| Crystal | System | Functional | Remark | ¹⁷O C_Q [MHz] | Asymmetry parameter η of the electric field gradient tensor |
|---|---|---|---|---|---|
| a-InGaZnO4 (low density, 5.24 g/cc) | O atom (bonded to 2 In and 2 Zn; to 2 In and 1 Zn without the defect; 3.52 Å from the defect) at an O vacancy (charge +2; the missing O was bonded to 3 In and 1 Zn; nearest metals In at 2.4 Å, In at 2.6 Å, Zn at 2.8 Å, In at 3.2 Å and Zn at 3.3 Å) | r2SCAN | such values missed their lab check; a learned potential made the glass; includes a lasting rearrangement of the glass | 2.02 | 0.86 |